Calculated properties

An In atom (bonded to 5 O; 3.17 Å from the defect) at interstitial H (charge -1; as a hydroxyl; nearest metals Ga at 2.5 Å, In at 2.6 Å, Ga at 2.8 Å, In at 3.2 Å and In at 3.3 Å) in a-In-Ga-O (cation ratio In:Ga = 1:1) was studied in HSE06 on r2SCAN geometries (remark: such values missed their lab check, which had only other elements; a learned potential made the glass; metals trap two of the electrons, and in HSE06 such forms are almost never as stable as charge +1), where its indium-115 quadrupolar coupling C_Q equals -197 MHz.
An In atom (bonded to 5 O and 1 H; to 5 O without the defect; 2.17 Å from the defect) at an O vacancy holding two H (charge 0; as two H on metals; the missing O was bonded to 1 In, 1 Ga and 1 Zn; nearest metals Ga at 1.9 Å, Zn at 2.3 Å, In at 2.5 Å, Ga at 2.8 Å and Ga at 3.1 Å) in amorphous InGaZnO4 was studied in HSE06 on r2SCAN geometries (remark: such values missed their lab check, which had only other elements; a learned potential made the glass; includes a lasting rearrangement of the glass), where its indium-115 quadrupolar coupling C_Q equals 215 MHz.
An In atom (bonded to 5 O; 3.13 Å from the defect) at interstitial H (charge +1; as a hydroxyl; nearest metals In at 2.7 Å, In at 2.8 Å, In at 3.1 Å, In at 3.2 Å and In at 3.2 Å) in amorphous In2O3 was studied in HSE06 on r2SCAN geometries (remark: such values missed their lab check, which had only other elements; a learned potential made the glass; includes a lasting rearrangement of the glass; the sign means little, as η is near 1), where its indium-115 quadrupolar coupling C_Q equals 137 MHz.
Within DFT-r2SCAN, an In atom (bonded to 4 O and 1 H; to 5 O without the defect; 2.32 Å from the defect) at interstitial H (charge -1; as H on metal; nearest metals In at 2.0 Å, In at 2.0 Å, In at 2.3 Å, Zn at 3.0 Å and Zn at 3.0 Å) in amorphous oxide with a metal composition of In:Ga:Zn = 4:2:3 (remark: such values missed their lab check, which had only other elements; a learned potential made the glass; usually not the lowest form at this charge; includes a lasting rearrangement of the glass) is found to have an indium-115 quadrupolar coupling C_Q of 221 MHz and a quadrupolar asymmetry parameter ηQ of 0.64.
Within LAK on r2SCAN geometries, an In atom (bonded to 5 O and 1 H; to 5 O without the defect; 2.22 Å from the defect) at interstitial H (charge -1; as H on metal; nearest metals In at 1.9 Å, In at 2.0 Å, In at 2.2 Å, Zn at 2.9 Å and Ga at 3.2 Å) in amorphous In-Ga-Zn oxide (In:Ga:Zn = 2:2:1) (remark: such values missed their lab check, which had only other elements; a learned potential made the glass; usually not the lowest form at this charge; the sign means little, as η is near 1) is found to have an indium-115 quadrupolar coupling C_Q of -156 MHz.
An In atom (bonded to 5 O at 2.01 to 2.27 Å) in a-In-Zn-O (cation ratio In:Zn = 1:2) (no defects, quench #2) was studied in DFT-r2SCAN (remark: such values missed their lab check, which had only other elements; a learned potential made the glass), where its indium-115 quadrupolar coupling C_Q equals -204 MHz and its quadrupolar asymmetry parameter ηQ equals 0.89.
Within r2SCAN with semicore states, an In atom (bonded to 6 O at 2.12 to 2.35 Å) in amorphous oxide with a metal composition of In:Ga:Zn = 3:1:2 (no defects, quench #3) (remark: such values missed their lab check, which had only other elements; a learned potential made the glass) is found to have an indium-115 quadrupolar coupling C_Q of -158 MHz.
Within LAK on r2SCAN geometries, an In atom (bonded to 5 O at 2.02 to 2.45 Å) in amorphous oxide with a metal composition of In:Ga:Zn = 2:1:1 (no defects, quench #7) (remark: such values missed their lab check, which had only other elements; a learned potential made the glass) is found to have an indium-115 quadrupolar coupling C_Q of -232 MHz.
Within LAK on r2SCAN geometries, an In atom (neighbours O at 2.07, 2.10, 2.12, 2.26 and 2.36 Å; H at 1.87 Å; nearest metal Ga at 3.04 Å; 1.87 Å from the defect) at interstitial H (charge -1; as H on metal; nearest metals In at 1.9 Å, In at 2.0 Å, In at 2.4 Å, Ga at 2.7 Å and Ga at 3.2 Å) in amorphous In-Ga oxide (In:Ga = 2:1) (remark: such values missed their lab check, which had only other elements; a learned potential made the glass; usually not the lowest form at this charge) is found to have an indium-115 quadrupolar coupling C_Q of 119 MHz and a quadrupolar asymmetry parameter ηQ of 0.65.
An In atom (bonded to 6 O; 3.62 Å from the defect) at an O vacancy holding one H (charge +1; as H on metal; the missing O was bonded to 4 In; nearest metals In at 2.1 Å, In at 2.2 Å, In at 2.6 Å, In at 3.0 Å and In at 3.5 Å) in a-In-Zn-O (cation ratio In:Zn = 2:1) was studied in LAK on r2SCAN geometries (remark: such values missed their lab check, which had only other elements; a learned potential made the glass; the sign means little, as η is near 1), where its indium-115 quadrupolar coupling C_Q equals -55 MHz.
Within DFT-r2SCAN, an In atom (bonded to 6 O; 3.96 Å from the defect) at an O vacancy holding one H (charge +1; as H on metal; the missing O was bonded to 1 In and 3 Zn; nearest metals Zn at 1.9 Å, In at 1.9 Å, Zn at 2.1 Å, Zn at 2.6 Å and Zn at 3.3 Å) in a-In-Zn-O (cation ratio In:Zn = 1:1) (remark: such values missed their lab check, which had only other elements; a learned potential made the glass) is found to have an indium-115 quadrupolar coupling C_Q of -167 MHz and a quadrupolar asymmetry parameter ηQ of 0.68.
Within DFT-r2SCAN, an In atom (with a share of the trapped electrons; neighbours O at 2.08, 2.15 and 2.16 Å; nearest metal Zn at 2.74 Å; 1.78 Å from the defect) at an O vacancy holding one H (charge -1; as H on metal; the missing O was bonded to 1 In and 2 Ga; nearest metals Zn at 1.7 Å, In at 1.8 Å, In at 2.3 Å, In at 2.4 Å and Ga at 3.5 Å) in amorphous oxide with a metal composition of In:Ga:Zn = 4:1:1 (remark: such values missed their lab check, which had only other elements; a learned potential made the glass; metals trap two of the electrons, and in HSE06 such forms are almost never as stable as charge +1) is found to have an indium-115 quadrupolar coupling C_Q of -302 MHz and a quadrupolar asymmetry parameter ηQ of 0.53.